First-principles data

Formula & Case & Theory & Remark & Surface stress along the cell's 5.09 Å edge (positive if tensile) [N/m] & Surface stress perpendicular to the cell's 5.09 Å edge (positive if tensile) [N/m] & Magnitude of the shear surface stress along the cell's 5.09 Å edge [N/m] \\
\hline
m-HfO$_{2}$ (001) slab in vacuum (P21/c, 6 cation layers) & with 2 H2O taken up on each face per 26 Å² cell & r2SCAN+rVV10 & not checked against measurements & 0.14 & 1.32 & 0.61 \\